DFT results

tetragonal Co3CuAl2 [P4mm] by GGA-PBEsol -> net magnetic moment μ 0.42 μ_B/atom
Fe2PdNi6, (001) film, about 7 Å thick (on the ordered crystal's own axes), with Mn for the outermost Ni by DFT-LDA -> net magnetic moment μ 1.80 μ_B/atom
trigonal HfNb2VN4 [P3m1], (11-20) surface plane, 5.9 Å thick film by HSE -> net magnetic moment μ 0.32 μ_B/atom
Ir6CoGa5 [Immm] by r²SCAN -> net magnetic moment μ 0.21 μ_B/atom
orthorhombic MnCr2WO8 [Cmmm] by r²SCAN -> net magnetic moment μ 0.75 μ_B/atom
trigonal WTi2O6 [P-31m], (10-10) surface plane, 12.9 Å thick film by HSE -> net magnetic moment μ 0.22 μ_B/atom
hexagonal La3CrAl3Ge2 [P-62m] by rMS-RPBEl -> net magnetic moment μ 0.32 μ_B/atom
trigonal Fe5Si [P-3m1], (11-20) surface plane, 7.9 Å thick film by r²SCAN -> net magnetic moment μ 2.10 μ_B/atom
orthorhombic CoTeBr [Pmmn], free-standing 2D crystal, number of layers: 2 by rVV10 -> net magnetic moment μ 0.04 μ_B/atom
cubic MnAl [Pm-3m], (110) surface plane, 10.3 Å thick film by HSE -> net magnetic moment μ 1.91 μ_B/atom
orthorhombic Rb2CoO3 [Cmce], (110) surface plane, 7.8 Å thick film by r²SCAN (remark: not the ground state) -> net magnetic moment μ 0.61 μ_B/atom
TiCoAl2 [R-3m], (11-20) surface, 5.5 Å film by r²SCAN -> net magnetic moment μ 0.54 μ_B/atom
orthorhombic Mg4Sc4CoNi [Cmmm] by GGA-PBEsol -> net magnetic moment μ 0.02 μ_B/atom
monoclinic TbH2O2Cl [P21/m] by HSE03 (remark: not the ground state) -> net magnetic moment μ 1.00 μ_B/atom
tetragonal Ir4Co5 [I4/mmm], (100) surface plane, 7.7 Å thick film by HSE -> net magnetic moment μ 1.60 μ_B/atom
hexagonal Y2Co3Ge [P63/mmc], (10-10) surface plane, 9.0 Å thick film by GGA-PBEsol -> net magnetic moment μ 0.20 μ_B/atom